Simulation summary

1. Ta2NbC3 (I4/mmm), neutral O interstitial, 30-atom cell: DFT-PBEsol mean density of states in a window of roughly ±0.4 eV centred on E_F 0.304 states/eV per atom
2. TiSnSe₄O₁₂ (P1̄): DFT-PBE (remark: doubtful: it includes the strain energy of another functional's geometry) energy of mixing ΔE_mix (reference states: SnSe₂O₆ and TiSe₂O₆, both in space group P21/c) 0.305 meV/atom
3. HfTiGeSi3 (C2), (100) surface, 8.6 Å film: DFT-PBE calculated electronic band gap 0.00 eV
4. LuS (P63/mmc), (10-10) surface, 15.7 Å film: DFT-r2SCAN work function φ 3.83 eV
5. (112̄0)-oriented PdAu surface (R3̄m), 5.6 Å slab: rSCAN work function φ 5.22 eV
6. Sr2CuO2I2 (I4/mmm), sheet, 2 layers: PBE+D3 cleaving energy 0.31 J m⁻²
7. W2P3N (Cm): DFT-PBEsol K_0 196 GPa
8. Na₃LiC₂O₆ (Cm): RPBE+D3 (remark: doubtful: it includes the strain energy of another functional's geometry) energy of mixing ΔE_mix (reference states: Na₂CO₃ and Li₂CO₃, both in space group C2/m) 32.90 meV/atom
9. germanium nitride (I4̄3d), C_N center, C doping level: 6.25%: RPBE total spin moment m_s of the cell 1 μB, maximum local spin moment 0.240 μB
10. molybdenum, (111)-oriented film, around 13 Å in thickness: MS2 work function φ 4.05 eV
11. Ni₃Pt₅GeSi₇ (Pm): DFT-PBEsol mean density of states in a window of roughly ±0.4 eV centred on E_F 0.298 states/eV per atom
12. MgZnSiO₄ (I2₁2₁2₁), Al_Zn center, site fraction 1/4: DFT-PBEsol a 6.530 Å, lattice parameter b 6.837 Å, lattice parameter c 7.145 Å, mean dopant–neighbour distance over the 4 closest atoms 1.794 Å, ΔV/V (per-atom volumes) 0.456 %
13. 1T-titanium diselenide, As_Se center, As doping level: 25%: r2SCAN+D3(BJ) mean density of states in a window of roughly ±0.4 eV centred on E_F 0.402 states/eV per atom
14. Ti₂NbMoSi₈ (C222): DFT (LDA) mean density of states in a window of roughly ±0.4 eV centred on E_F 0.351 states/eV per atom
15. Ge₂Si (P3m1), In_Ge center (site 6 of 8), In doping level: 3.12%: DFT-PBE calculated electronic gap between occupied and empty levels 0.000 eV
16. (110)-oriented chalcopyrite cadmium germanium arsenide surface, 4.3 Å slab: PET-MAD-S 1.6 (machine-learned potential) surface energy 0.52 J m⁻²